First-principles data

[r2SCAN meta-GGA] KV2SbO8 (#12), 121Sb Mössbauer parameters: Sb isomer shift relative to InSb = 8.89 mm/s, Sb quadrupole coupling constant = 0.80 mm/s, principal EFG component Vzz at the Sb site = -1.82 ×10²¹ V/m², η of the EFG at Sb = 0.70
[r2SCAN meta-GGA] SmPdSb (#194), 121Sb Mössbauer parameters: Sb isomer shift relative to InSb = 2.27 mm/s, Sb quadrupole coupling constant = 3.26 mm/s, principal EFG component Vzz at the Sb site = -7.43 ×10²¹ V/m², η of the EFG at Sb = 0.00
[r²SCAN+rVV10] La6Sb2As3Se (#12), 121Sb Mössbauer parameters: Sb isomer shift relative to InSb = 1.04 mm/s, Sb quadrupole coupling constant = -0.33 mm/s, principal EFG component Vzz at the Sb site = 0.75 ×10²¹ V/m², η of the EFG at Sb = 0.41
[r2SCAN meta-GGA] FrSbO(OH)4 (P-1), 121Sb Mössbauer spectrum: Sb isomer shift relative to InSb = 8.15 mm/s, Sb quadrupole coupling constant = -2.22 mm/s, principal EFG component Vzz at the Sb site = 5.05 ×10²¹ V/m², η of the EFG at Sb = 0.89
[r²SCAN+rVV10] FrK2Ag3Sb2 (#166), 121Sb Mössbauer parameters: Sb isomer shift relative to InSb = 0.86 mm/s, Sb quadrupole coupling constant = -2.76 mm/s, principal EFG component Vzz at the Sb site = 6.28 ×10²¹ V/m², η of the EFG at Sb = 0.00
[r2SCAN meta-GGA] EuSb2O4Cl (#123), 121Sb Mössbauer parameters: Sb isomer shift relative to InSb = -6.65 mm/s, Sb quadrupole coupling constant = 7.65 mm/s, principal EFG component Vzz at the Sb site = -17.5 ×10²¹ V/m², η of the EFG at Sb = 0.00
[r²SCAN+rVV10] AgSn2Sb2 (#12), 121Sb Mössbauer parameters: Sb isomer shift relative to InSb = -1.29 mm/s, Sb quadrupole coupling constant = -0.36 mm/s, principal EFG component Vzz at the Sb site = 0.83 ×10²¹ V/m², η of the EFG at Sb = 0.87
[r²SCAN+rVV10] Sn2Sb2Se5 (#164), 121Sb Mössbauer parameters: Sb isomer shift relative to InSb = -7.21 mm/s, Sb quadrupole coupling constant = 1.15 mm/s, principal EFG component Vzz at the Sb site = -2.63 ×10²¹ V/m², η of the EFG at Sb = 0.00
[r²SCAN+rVV10] Ba2SbAs2 (#127), 121Sb Mössbauer parameters: Sb isomer shift relative to InSb = -1.99 mm/s, Sb quadrupole coupling constant = 20.79 mm/s, principal EFG component Vzz at the Sb site = -47.4 ×10²¹ V/m², η of the EFG at Sb = 0.00
[r2SCAN meta-GGA] Y2BiSbO8 (Cmmm), 121Sb Mössbauer spectrum: Sb isomer shift relative to InSb = 7.85 mm/s, Sb quadrupole coupling constant = 5.75 mm/s, principal EFG component Vzz at the Sb site = -13.1 ×10²¹ V/m², η of the EFG at Sb = 0.89
[r2SCAN meta-GGA] ScHfSb (I4/mmm), 121Sb Mössbauer spectrum: Sb isomer shift relative to InSb = 2.21 mm/s, Sb quadrupole coupling constant = 0.08 mm/s, principal EFG component Vzz at the Sb site = -0.178 ×10²¹ V/m², η of the EFG at Sb = 0.00
[r2SCAN meta-GGA] PdSnSb (#216), 121Sb Mössbauer parameters: Sb isomer shift relative to InSb = -2.14 mm/s, Sb quadrupole coupling constant = 0.00 mm/s
[r2SCAN meta-GGA] Pd8GeSb2 (Immm), 121Sb Mössbauer spectrum: Sb isomer shift relative to InSb = 1.80 mm/s, Sb quadrupole coupling constant = -2.15 mm/s, principal EFG component Vzz at the Sb site = 4.91 ×10²¹ V/m², η of the EFG at Sb = 0.79
[r2SCAN meta-GGA] Ti6FeSb2 (#189), 121Sb Mössbauer parameters: Sb isomer shift relative to InSb = 2.05 mm/s, Sb quadrupole coupling constant = -2.78 mm/s, principal EFG component Vzz at the Sb site = 6.34 ×10²¹ V/m², η of the EFG at Sb = 0.00
[r2SCAN meta-GGA] Y4C2Sb (#63), 121Sb Mössbauer parameters: Sb isomer shift relative to InSb = 1.52 mm/s, Sb quadrupole coupling constant = 4.81 mm/s, principal EFG component Vzz at the Sb site = -11.0 ×10²¹ V/m², η of the EFG at Sb = 0.12
[r2SCAN meta-GGA] TaNb4Sb4 (I4/m), 121Sb Mössbauer spectrum: Sb isomer shift relative to InSb = 0.49 mm/s, Sb quadrupole coupling constant = 6.87 mm/s, principal EFG component Vzz at the Sb site = -15.7 ×10²¹ V/m², η of the EFG at Sb = 0.26